Calculated properties

| crystal | case | method | remark | A_iso(²⁹Si) [MHz] | anisotropic ²⁹Si hyperfine constant b (A∥ = a + 2b) [MHz] |
|---|---|---|---|---|---|
| zinc-blende Si₀.₅Ge₀.₅ | interstitial silicon, an ordered alloy, charge +1, spin 1/2, about C1 symmetry, nucleus: Si with 4 Ge at 2.39 to 2.41 Å, 3.29 Å from the atom with the most spin | DFT-HSE06 | this charge is never the stable one; sensitive to the k-mesh; the isotropic part lacks core polarization | -19.4 | 0.29 |